alpha-arsenic telluride (#12), negative charge carriers (e⁻) by HSE06 with spin–orbit coupling -> maximum power factor divided by relaxation time at 300 K with a Seebeck coefficient magnitude of at least 100 μV/K 9.0 ×10¹⁰ W/(m K² s)
Si (Ia-3), holes by r²SCAN with spin–orbit coupling (remark: The undoped crystal's own electrons and holes change the coefficient by 10 μV/K or more up to 10²⁰ per cm³ at 300 K, up to 10²⁰ at 600 K and up to 10²⁰ at 900 K, and the second set's often at heavier doping and lower temperature too. Those values, of which some even have their sign reversed, hang on the overlap, and on giving electrons and holes the same relaxation time. r2SCAN can close a real gap. HSE06 gives these bands no gap) -> thermoelectric power (TEP) at 900 K with doping of 1e+18 per cubic centimetre -17 uV/K, thermoelectric power (TEP) at 900 K with doping of 1e+19 per cubic centimetre -13 uV/K, thermoelectric power (TEP) at 900 K with doping of 1e+20 per cubic centimetre 33 uV/K, thermoelectric power (TEP) at 900 K with doping of 1e+21 per cubic centimetre 82 uV/K
NASICON-type O₂₄P₆PbTi₄, negative charge carriers (e⁻) by r²SCAN with spin–orbit coupling (remark: The electrons are so heavy that they may hop rather than move in bands, which the calculation assumes) -> thermoelectric power (TEP) at 900 K with doping of 1e+18 per cubic centimetre -900 uV/K, thermoelectric power (TEP) at 900 K with doping of 1e+19 per cubic centimetre -701 uV/K, thermoelectric power (TEP) at 900 K with doping of 1e+20 per cubic centimetre -503 uV/K, thermoelectric power (TEP) at 900 K with doping of 1e+21 per cubic centimetre -304 uV/K
GeNaS₇Sm₃ (#173) by r2SCAN -> largest longitudinal piezoelectric stress constant 1.61 C/m², highest longitudinal piezoelectric charge constant d 37.8 pC/N, maximum piezoelectric strain constant in shear 41.9 pC/N, hydrostatic piezoelectric strain coefficient (magnitude) 7.1 pC/N, largest longitudinal open-circuit electric field per unit uniaxial stress 158 mV m/N, highest thickness coupling coefficient k_t² 15.1 %